antimony-doped Hf0.5Zr0.5O2, monoclinic P21/c polymorph, 18.8% cation-site substitution, 4.69% of O sites vacant as compensation, zero stress, one Hf13Zr13Sb6O61 special quasirandom structure (SQS) by r2SCAN meta-GGA (remark: not checked against measurements) -> shortest edge of the pseudocubic cell 5.176 Å, middle edge of the pseudocubic cell 5.219 Å, longest edge of the pseudocubic cell 5.416 Å